Simulation summary

According to HSE06, an O vacancy with added H and F near the interface of amorphous Al2O3 on β-Ga2O3(-201) (1.1 Å into the β-Ga2O3 from interface 1) (remark: one site in one model; its depth differs with its charge; not checked against measurements) has a binding energy (positive if bound) relative to a free H atom and a free F atom (charge +2 before and after) of 8.46 eV, a binding energy (positive if bound) relative to a free H atom and a free F atom (Fermi level at the VBM of β-Ga2O3) of 8.46 eV, a binding energy (positive if bound) relative to a free H atom and a free F atom (Fermi level at mid-gap of β-Ga2O3) of 8.46 eV and a binding energy (positive if bound) relative to a free H atom and a free F atom (Fermi level at the CBM of β-Ga2O3) of 4.83 eV.
At the HSE06 level, V_O+H+F near the interface of amorphous Al2O3 on amorphous SiO2 (1.2 Å into the amorphous Al2O3 from interface 1) (remark: one site in one model; includes a wider rearrangement of the stack; not checked against measurements) shows a binding energy (positive if bound) relative to a free H atom and a free F atom (charge 0 before and after) of 10.17 eV and a binding energy (positive if bound) relative to a free H atom and a free F atom (Fermi level at the CBM of amorphous Al2O3) of 10.17 eV.